Computed values

CsCl-type InRh, Si dopant on a Rh site, 1/16 substitution | r2SCAN meta-GGA | energy of substitution 2.94 eV
AgCu6 (R-3), (11-20) surface, 6.8 Å film | PET-MAD-S 1.6 (machine-learned potential) | γ_surf 1.65 J/m2
Ba2CaFeO6(110) surface (Fm-3m), 11.5-Å-thick slab | DFT-LDA | WF 4.99 eV
Ge2Nb5Sn (Fmmm), W dopant on a Nb site (site 2 of 3), 1/20 substitution | DFT (PBEsol) | mean density of states in a window of roughly ±0.4 eV centred on E_F 0.489 states/eV per atom